Calculated properties

Crystal & Space group & Functional & Result \\
\hline
Ba5Sn2P6 & Pbam, orthorhombic & r²SCAN+rVV10 & average electron effective mass 0.27 m₀ \\
Mo2Ni6Cu & P42/mnm, tetragonal & r2SCAN & unscreened free-carrier plasma energy ħω_p 2.05 eV; lowest principal unscreened plasma frequency 1.84 eV; lowest plasmon frequency 14.39 eV; solar absorptance αs (opaque) 36 %; visible light transmission (VLT) through a 10 nm film 8 %; width of the energy range where the principal components of Re ε differ in sign 0.00 eV \\
Y3FeNi8 & R-3m, rhombohedral & r2SCAN & saturation magnetic polarisation Js 0.29 T; spin polarization at the Fermi level -62 % \\
Y2Ni3GaSi4 & P-4m2, tetragonal & r2SCAN & resistivity–mean free path product along the worst axis 38.5 ×10⁻¹⁶ Ω m² \\
molybdenum dioxydibromide & Cc, monoclinic & r²SCAN + spin-orbit coupling & valence-band spin splitting Δv 34 meV; k-linear spin-splitting coefficient of the valence band 0.26 eV Å; spin-orbit-induced spin splitting in the conduction band 31 meV; k-linear conduction-band spin-splitting coefficient 0.24 eV Å \\
Al5As3S3 & Pmm2, orthorhombic & r2SCAN & C44 29.0 GPa; C55 43.0 GPa; C66 15.2 GPa \\
Sr2OTe & Cmcm, orthorhombic & r²SCAN+rVV10 & hydrostatic pressure coefficient of the energy gap 48.5 meV/GPa; calculated band gap volume deformation potential -2.16 eV; calculated aV (lowest direct gap) -2.16 eV; bulk modulus (K) 44.6 GPa \\
AgScSe2 & P-3m1, trigonal & r2SCAN & electron DOS mass mde 1.6 m₀; NC (300 K) 4.8e+19 cm⁻³; E_CB2 − E_CB1 1.40 eV; mh* 0.39 m₀; density-of-states mass md* for holes 0.69 m₀; Nv at 300 K 1.5e+19 cm⁻³ \\